Computed values

| Formula | Symmetry | System | Theory | Result |
|---|---|---|---|---|
| MnO2 | I4/m | temperature: 300 | Boltzmann equation in PBEsol | phonon ⟨Γ/ω⟩ at 300 K (PBEsol, BTE) 0.59 %; κC/(κP + κC) at T = 300 K (PBEsol phonon BTE) 0.43 % |
| AgAsO4 | C2/c | - | DD-r²SCANH with spin-orbit coupling | calculated energy gap 3.3 eV |
| Sr3(BO3)As | P63/mmc | - | r²SCAN | cell volume per atom 20 Å³/atom |
| Ti5C3As2 | R-3m | - | PBEsol | intrinsic resistivity at 300 K 31 micro-ohm cm |